Task: estimate the r2SCAN+SOC result for CuGeP2 in I-42d.
Answer: density of states within about 0.2 eV of the Fermi level 0.491 states/eV per atom

Task: estimate the optPBE-vdW result for TaCu3Al2 in P4/mmm (remark: without LO-TO splitting).
Answer: top optical phonon 285 cm⁻¹

Task: estimate the PET-OMat-S (machine-learned potential) result for InHfSb in P4/nmm.
Answer: energy of formation -0.23 eV per atom

Q: What does r2SCAN give for Ag3ZnIn2 in P4/mmm (on the lattice of Mg3ZnIn2)?
A: The mean distance to the nearest neighbour is 2.971 Å and the mean distance from the Ag site to its first shell of neighbours is 3.118 Å.